Computed values

At the PBE+D3 level, barium calcium arsenide (Ba2CaAs2) (Cmc21) (+3.6% biaxial strain parallel to (001)) (remark: doubtful: it includes the strain energy of another functional's geometry) shows an E(ε) − E(0) of 5.349 meV/atom.
At the MACE-MPA-0 (machine-learned potential) level, SnSi4 (Cm) (+1% biaxial strain in the (010) plane, other dimensions held) shows an E(ε) − E(0) of 2.574 meV/atom and an average in-plane stress (tensile positive) of 1.759 GPa.
At the PET-OMat-S (machine-learned potential) level, ordered ScAl0.5Ga0.5O3 (Cm) (+1.2% biaxial strain parallel to (010)) shows an E(ε) − E(0) of 3.549 meV/atom and an average in-plane stress (tensile positive) of 4.094 GPa.
According to PBE+D3(BJ), SmSI-type HfNCl (+0.8% biaxial strain parallel to (0001)) has an E(ε) − E(0) of 1.688 meV/atom and an average in-plane stress (tensile positive) of 1.960 GPa.
At the LDA level, rubidium gold selenide (RbAuSe) (Cmcm) (+3% biaxial strain parallel to (001)) shows an E(ε) − E(0) of 6.670 meV/atom and an average in-plane stress (tensile positive) of 1.102 GPa.
According to PET-OMAD-S+D3(BJ) (machine-learned potential), Ta2O5 (Pmm2) (+3% biaxial strain in the (100) plane, other dimensions held) has an E(ε) − E(0) of 34.03 meV/atom and an average in-plane stress (tensile positive) of 13.27 GPa.
According to PBEsol, a sheet of As2Se3 (+1.6% biaxial strain in its plane) has an E(ε) − E(0) of 2.661 meV/atom and a mean in-plane 2D stress (positive = tensile) of 0.550 N/m.
At the SevenNet-0 (machine-learned potential) level, CrCl2 (Pnn2) (-0.8% biaxial strain in the (001) plane) shows an E(ε) − E(0) of 0.392 meV/atom and an average in-plane stress (tensile positive) of -0.310 GPa.
At the PBE level, In2AlAs3 (P3m1) (-2.4% uniaxial strain along [11-20]) shows an E(ε) − E(0) of 3.755 meV/atom and a stress along the uniaxial loading direction (positive for tension) of -1.878 GPa.
At the PBE level, CaCdGeP2 (P63mc) (+2% [11-20] uniaxial strain) shows an E(ε) − E(0) of 2.245 meV/atom and a stress along the uniaxial loading direction (positive for tension) of 1.485 GPa.
According to PBEsol, titanium cobalt nickel silicide (TiCoNiSi6) (P3m1) (-2% [1-100] uniaxial strain) has an E(ε) − E(0) of 2.514 meV/atom and a stress along the uniaxial loading direction (positive for tension) of -3.198 GPa.
At the MACE-MPA-0 (machine-learned potential) level, strontium zirconium tin oxide (Sr2ZrSnO6) (I4/m) (-1.6% biaxial strain parallel to (100)) shows an E(ε) − E(0) of 6.697 meV/atom and an average in-plane stress (tensile positive) of -4.898 GPa.